Calculated properties

| Compound | Space group | System | Theory | Remark | Result |
|---|---|---|---|---|---|
| the gas-phase dissociation Si(nBu)Cl2⁻ → Si(nBu)Cl⁻ + Cl | - | - | ωB97M-V//ωB97X-D3(BJ) | not checked against measurements | ΔE of dissociation at 0 K 4.82 eV |
| clean (110) surface of RuAl | - | etch step XeF2(g) → F (on 2 Al) + XeF (on 1 Ru) (XeF2 breaking its Xe-F bond), 1.00 nm² cell | RPBE//r2SCAN+rVV10 | not checked against measurements; its electronic state is in doubt; r2SCAN+rVV10's magnetism here may be an artefact | energy of the product relative to the separated reactants -2.16 eV |
| pair of bare Ru(0001) and, as its reference, amorphous HfO2 with 6.7 OH/nm² | - | initial uptake of tetrakis(dimethylamido)hafnium after the inhibitor hexamethyldisilazane (100 Pa; a full layer wherever it stays), precursor at 10 Pa | transition-state theory on r2SCAN+rVV10 (no better than guessing on published processes) | this method missed its lab check on sticking probabilities; first steps on ideal surfaces, not a film's selectivity; one patch of a glass that a learned potential made; this approach missed its lab check on selectivity | decadic logarithm of the uptake rate ratio r(Ru(0001))/r(HfO2) at 150 °C -5.3; decadic logarithm of the uptake rate ratio r(Ru(0001))/r(HfO2) at 250 °C -6.3; decadic logarithm of the uptake rate ratio r(Ru(0001))/r(HfO2) at 350 °C -7.0 |
| the gas-phase protolysis RhCl(CO)2 + CH3OH → Rh(CH3O)(CO)2 + HCl | - | - | ωB97X-D3(BJ) | - | Rh-O distance (new bond, first product) 1.88 angstrom; MBO(Rh–O) for the new bond in the first product 0.69; Hirshfeld atomic charge of rhodium in product 1 0.31 e; distance between the newly bonded H and Cl atoms in the second product 1.28 angstrom; H-Cl Mayer BO (bond formed, product 2) 0.99 |
| cuprite (cuprous oxide) | - | germanium substituting for copper (GeCu) | hybrid DFT (HSE06) | spin-orbit coupling matters here, and is left out | transition level ε(−/+) measured from the VBM 1.40 eV; transition level ε(−/+) measured down from the CBM 0.63 eV |
| an isolated pair of neutral F and Ca atoms | - | lowest electronic state found, spin-unrestricted | scalar-relativistic r2SCAN | - | S² expectation value at an internuclear distance of 0.4 Å 3.75; S² expectation value at an internuclear distance of 0.45 Å 3.75; S² expectation value at an internuclear distance of 0.5 Å 3.75; S² expectation value at an internuclear distance of 0.6 Å 1.26; S² expectation value at an internuclear distance of 0.7 Å 0.75; S² expectation value at an internuclear distance of 0.8 Å 0.75 |
| tetragonal N2 Ta1 Ti1 | I4_1/amd | nickel–vacancy pair moving on the nitrogen sublattice, an ordered alloy | optB86b-vdW on r2SCAN geometries | the same calculation in r2SCAN missed its lab check | activation energy for diffusion with a frozen-in vacancy concentration 2.30 eV |
| splitting of chemisorbed CH2OH into adsorbed HCHO and a hydrogen adatom on Si-terminated MoSi2(112) with the tetragonal structure | - | - | harmonic transition-state theory on r2SCAN+rVV10//rev-vdW-DF2 | the same calculation in rev-vdW-DF2 missed its lab check on barriers | log₁₀ of the forward rate constant k_f (s⁻¹) at 200 °C 2.8; log₁₀ of the forward rate constant k_f (s⁻¹) at 300 °C 4.4; log₁₀ of the forward rate constant k_f (s⁻¹) at 400 °C 5.5; log10 of the reverse reaction rate per site in s⁻¹ at unit coverages and 300 °C -1.5 |
| the gas-phase dissociation NiCl(OH)⁻ → Ni(OH) + Cl⁻ | - | - | ωB97M-V//ωB97X-D3(BJ) | not checked against measurements | ΔE of dissociation at 0 K 2.86 eV |
| P42/nmc-phase ZrO2 with 12.5% Si on the cation sublattice, dopants filling neighbouring cation planes one by one, the planes normal to the b axis of the polar phase | - | stress-free, Zr28Si4O64 cell | r2SCAN+rVV10 | this method missed its lab check | energy relative to the antipolar Pbca phase -174.4 meV per formula unit |
| Ir/Ir(111), single adatom at an A-type step with alternating Ir and Cu edge atoms | - | - | DFT-PBEsol | the same calculation in r2SCAN+rVV10 missed its lab check on metal adatoms; the added element's arrangement is assumed | adsorption energy at the step foot, relative to the free atom (negative = bound) -7.576 eV |
| amorphous indium tin zinc oxide with In:Sn:Zn = 1:1:1 | - | - | DFT (r2SCAN) | a learned potential made the glass; not checked against measurements | share of linked metal-oxygen polyhedra that share a corner 74 %; share of linked metal-oxygen polyhedra that share an edge 25 %; share of linked metal-oxygen polyhedra that share a face 1 % |
| [Co(C6H4O2)(OH)(H2O)]⁻ anion in water | - | distorted tetrahedral, quartet, ligand bound by 2 phenolic O; ligand, in any protonation state: catecholate | B3LYP-D4/C-PCM with no outer waters | - | highest normal-mode frequency (harmonic) 3820 cm⁻¹ |
| pristine p(2×2)-reconstructed Si(100) with buckled dimers | - | O atom (in C5MoO5; bonded to C; O-C 1.14 Å) of reacted Mo(CO)6 (split into C5MoO5 (on Si) and CO (on Si)), coverage 0.85 per nm² | PBEsol ΔSCF on r2SCAN+rVV10 geometries | not checked against measurements; other products may be lower; less sure, as electrons probably drifted into a level that the hole pulls down | core-level O 1s binding-energy shift (relative to O bonded to C in gaseous hexacarbonylmolybdenum) -1.23 eV |
| amorphous In-Ga-Zn oxide (In:Ga:Zn = 3:1:2) | - | In atom (bonded to 5 O; 3.59 Å from the defect) at interstitial H (charge -1; as H on metal; nearest metals In at 1.7 Å, Zn at 2.4 Å, Zn at 2.4 Å, Zn at 2.5 Å and In at 2.8 Å) | DFT (r2SCAN) | not checked against measurements; a learned potential made the glass; usually not the lowest form at this charge; without the cell's charged background, about 0.2 eV higher per unit of positive charge; with the core hole its sign may differ | In 1s XPS binding energy shift (initial-state approximation) referenced to the mean of all In sites in the defect-free film -0.29 eV; In 1s binding energy shift in the initial-state approximation, relative to the same atom without the defect -0.25 eV |
| isolated neutral Be–Sb diatomic system | - | lowest electronic state found, relative to the separate atoms | scalar-relativistic LDA | not checked against measurements | two-body interaction energy at 0.125 Å separation 9316.3 eV; two-body interaction energy at 0.15 Å separation 6797.6 eV; two-body interaction energy at 0.2 Å separation 4025.2 eV; two-body interaction energy at 0.25 Å separation 2548.2 eV; two-body interaction energy at 0.3 Å separation 1681.0 eV; two-body interaction energy at 0.35 Å separation 1156.1 eV |
| gas-phase reaction CoCp(CO)2 + Si(NH2)4 → Co(NH2)(CO)2 + Si(NH2)3(cyclo[CHCHCHCHCH]) | - | second reactant: a molecular model of an amino group; surface modeled: silicon nitride | ωB97X-D3(BJ) | another of the model's groups binds in the highest saddle, which may lie too low | activation entropy ΔS‡ at 298 K and 1 bar for the singlet pathway from isolated reactants -195.5 J/(mol K); change in zero-point energy on going from the free reactants to the singlet transition state 7.6 kJ mol⁻¹ |
| dissociative electron attachment to gas-phase Si2H4 yielding SiH2⁻ + SiH2 | - | parent molecule: disilene | PBE0-D3(BJ)//ωB97X-D3(BJ) | not checked against measurements | thermochemical threshold E_th(0 K) 1.58 eV |
| wurtzite Al0.75Sc0.25N with Zr on 6.25% of the cation sites and compensating vacancies on 2.08% of the cation sites | - | (0001) film at -3% biaxial strain, one quasi-random Al32Sc12Zr3N48 cell | r2SCAN+rVV10 | - | average Bader charge of Al 2.50 e; average Bader charge of Sc 1.87 e; average Bader charge of Zr 2.31 e; average Bader charge of N -2.28 e |
| gas-phase reaction SiEtF3 → SiHF3 + C2H4 | - | - | r2SCAN-D4//PBE0-D3(BJ) | not checked against measurements | enthalpy of activation at 298 K (one step) 339.1 kJ mol⁻¹ |
| low quartz (silica) | - | nitrogen-carbon pair (NO–CO), charge 0, spin 1/2, about C1 symmetry, nucleus: O with 2 Si at 1.61 to 1.62 Å, 2.81 Å from the atom with the most spin | r2SCAN on HSE06 geometries | in a test radical the isotropic part was over 25% off the all-electron value | ¹⁷O hyperfine coupling (A_xx + A_yy + A_zz)/3 -26.6 MHz; uniaxial hyperfine constant b of the oxygen-17 nucleus (A∥ = a + 2b) -2.82 MHz |
| amorphous HfO2 with 6.7 F per nm² | - | band of the skeletal bend at Hf bonded to five F and O (mixed with the skeletal bend at Hf bonded to two F and four O; 2 modes per cell), 1.2 nm² cell | r2SCAN+rVV10 | not checked against measurements; one small patch, and a learned potential made the glass; less sure, as it couples to atoms that were held | absolute IR intensity A per cell (E-field perpendicular to the surface) 23 km/mol |
| isolated neutral S–Sn diatomic system | - | lowest electronic state found, relative to the separate atoms | scalar-relativistic MP2 | not checked against measurements | two-body interaction energy at 1.2 Å separation 53.51 eV; two-body interaction energy at 1.3 Å separation 34.49 eV; two-body interaction energy at 1.4 Å separation 21.17 eV; two-body interaction energy at 1.5 Å separation 11.84 eV; two-body interaction energy at 1.6 Å separation 5.409 eV; two-body interaction energy at 1.8 Å separation -1.731 eV |
| clean Ta(110) single-crystal surface | - | ordered monolayer of the thiol C4H10S (R-SH → RS* + ½ H2, R = butyl), 3.72 molecules per nm², 2 per cell | rev-vdW-DF2 | this kind of calculation missed its lab check; such tilts were far too large | mean chain tilt from the substrate normal 47 ° |